vdW-DF3-opt2 predicts that Pb on the Co site (Pb_Co) in Co3 Si1 (P63/mmc, #194) (substituted fraction x = 1/18) has a density of states N(E) averaged over approximately EF ± 0.4 eV of 1.258 states/eV per atom.
DFT-PBEsol gives Fe on the In site (Fe_In) (next to 2 In and 10 Sr) in In3 O2 Sr7 (P2/m, #10) (substituted fraction x = 1/6) a substitution energy of 3.2 eV.
r2SCAN+rVV10 gives a free-standing 2D crystal of Ga1 In1 Se3 (Cmc21, #36) (2 layers thick) (remark: doubtful) a hole conductivity effective mass (directional harmonic mean) of 0.604 mₑ.
DFT-r2SCAN predicts that Al2 Cu4 Sc1 Ti1 (110) (I41/amd, #141) (film thickness 8.6 Å) has a surface energy of 1.8 J m-2.
DFT-r2SCAN predicts that the (110) facet of caesium silver iron chloride (Cs2AgFeCl6) (Fm-3m, #225) (film thickness 10.7 Å) (remark: not the ground state) has a surface energy of 0.2 J m-2.
DFT-r2SCAN predicts that Ba1 Fe2 H6 (10-11) (P6/mmm, #191) (film thickness 6.2 Å) has a slab thickness d between the centres of the outermost atoms of 5.066 Å and a separation of the closest pair of atoms of 1.643 Å.
r2SCAN+rVV10 predicts that Sn on the Zn site (Sn_Zn) (6-fold site) in tetragonal dizinc titanate (substituted fraction x = 1/8) has a net μ_spin per cell of 2 μ_B and a highest spin magnetic moment among all atomic sites of 0.608 μ_B.
MS-B86bl gives a neutral vacant Li site (Va_Li) in Cs2 Li1 O4 P1 (Cmc21, #36) (32-site supercell, all Δμ = 0 relative to the elemental phases) (remark: doubtful: it includes the strain energy of another functional's geometry) a defect formation energy of 4.5 eV.
HSEsol+SOC gives Pd4 Pt1 Ta2 (001) (C2/m, #12) (film thickness 12.6 Å) (remark: doubtful: it includes the strain energy of another functional's geometry) a surface energy of 2.7 J m-2.
r2SCAN-L gives Zr5TaAsN5 (P1) (far pair) a density of states N(E) averaged over approximately EF ± 0.4 eV of 0.370 states/eV per atom.
DFT-r2SCAN gives In6 Pd2 Rh1 (11-20) (P-3m1, #164) (film thickness 8.9 Å) (remark: doubtful) a density of states N(E) averaged over approximately EF ± 0.2 eV of 0.472 states/eV per atom.
rev-vdW-DF2 gives the (110) surface of IrCuAl2 (Cmme) (4.3 Å film) an electron work function of 5.0 eV.
DFT (LDA) gives Si on the Ge site (Si_Ge) in Ba5 Bi1 Ge2 (Fmmm, #69) (substituted fraction x = 1/8) a density of states N(E) averaged over approximately EF ± 0.4 eV of 0.487 states/eV per atom.
DFT (LDA) predicts that Cr1 Mo1 V2 (110) (Fm-3m, #225) (film thickness 12.6 Å) (remark: doubtful: it includes the strain energy of another functional's geometry) has a surface energy of 3.2 J m-2.
DFT-HSE06 predicts that Cd1 Ge2 O6 Zn1 (001) (C2/c, #15) (film thickness 5.3 Å) has a conduction band minimum below the vacuum level of 5.4 eV.
DFT-r2SCAN predicts that a neutral vacant Hg site (Va_Hg) in Hg1 S2 Te1 Zn2 (P3m1, #156) (supercell of 24 atoms) has an average nearest-neighbor outward relaxation at the defect site of -0.182 Å and a max. displacement of host atoms of 0.233 Å.